Simulation summary

MACE-MPA-0 (machine-learned potential) gives HfCr2SiC4 in P3m1 a shear modulus (Hill average) of 45.74 GPa, a Young's modulus (Hill average) of 125.4 GPa, an elastic constant C11 of 245.7 GPa, an elastic constant C12 of 170.2 GPa, an elastic constant C13 of 121.7 GPa and an elastic constant C33 of 181.8 GPa. r²SCAN gives PdCuZn in I4mm (on the lattice of PdAuZn) a mean distance to the nearest neighbour of 2.705 Å and a mean distance from the Cu site to its 12 nearest neighbours of 2.804 Å. LC-ωPBE gives rock-salt BaO in Fm-3m a calculated band gap of 8.50 eV. Experimentally, BaO (Fm-3m) has a band gap of 4.0 eV (rocksalt). HISS predicts that Ca4Ru in Pm-3m (remark: without LO-TO splitting) has a highest zone-center phonon frequency of 202 cm⁻¹.